At the r²SCAN+rVV10 with HSE06 band edges level, monoclinic MgWO<sub>4</sub>(010) covered by cubic K<sub>2</sub>O(110) shows a band offset VBM(K<sub>2</sub>O) − VBM(MgWO<sub>4</sub>) of 2.55 eV and a band offset CBM(K<sub>2</sub>O) − CBM(MgWO<sub>4</sub>) of 0.950 eV. At the r²SCAN+rVV10 with HSE06 band edges level, cubic Si(100) covered by half-Heusler ZrCoBi(100), lattice match 2 shows a band offset VBM(ZrCoBi) − VBM(Si) of -0.164 eV and a band offset CBM(ZrCoBi) − CBM(Si) of 0.0154 eV.